- Sr3Ta4O12 (space group Im-3): SCAN+rVV10 (remark: doubtful) electronic DOS in a window of about ±0.4 eV centered on the Fermi energy 0.160 states/eV per atom
- Sn2Si6C5Ge3 (space group Pm): DFT-r2SCAN electronic DOS in a window of about ±0.4 eV centered on the Fermi energy 0.152 states/eV per atom
- Co2Ni2Si3Ge5 (space group Cm): r2SCAN+rVV10 electronic DOS in a window of about ±0.4 eV centered on the Fermi energy 0.263 states/eV per atom
- Sc3Ir2NiSn3 (space group P31m): DFT-r2SCAN electronic DOS in a window of about ±0.4 eV centered on the Fermi energy 0.307 states/eV per atom
- L12 Ni3Sn (space group Pm-3m), titanium-on-tin substitution, 12.5% Ti-doped: HISS electronic DOS in a window of about ±0.4 eV centered on the Fermi energy 0.327 states/eV per atom
- Hf2V2C3N (space group Pmmm): r2SCAN+SOC electronic DOS in a window of about ±0.4 eV centered on the Fermi energy 0.522 states/eV per atom
- La2CrAl3 (space group P63/mmc): PBEsol+SOC electronic DOS in a window of about ±0.4 eV centered on the Fermi energy 0.751 states/eV per atom, maximum site-projected spin moment 3.127 μB, maximum on-site orbital magnetic moment (absolute value) 0.049 μB
- ZrPt5Zn4 (space group P4/mmm), neutral zinc vacancy defect (site 1 of 2), 40 atoms/cell: DFT-PBEsol electronic DOS in a window of about ±0.4 eV centered on the Fermi energy 0.371 states/eV per atom
- Zr3TiCo2Ge2 (space group Pm): DFT-PBEsol electronic DOS in a window of about ±0.4 eV centered on the Fermi energy 0.872 states/eV per atom
- HfNiSb (space group Pmma): r2SCAN+D3(BJ) (remark: doubtful: the average over energy may be far from the value at the Fermi level itself, and can even change the other way) electronic DOS in a window of about ±0.4 eV centered on the Fermi energy 0.545 states/eV per atom
- V2MoRu (space group P4/mmm), neutral vanadium vacancy defect, 32 atoms/cell: DFT (LDA) electronic DOS in a window of about ±0.4 eV centered on the Fermi energy 0.721 states/eV per atom
- Mg7Sc (space group I4/mmm): r2SCAN+rVV10 electronic DOS in a window of about ±0.4 eV centered on the Fermi energy 0.508 states/eV per atom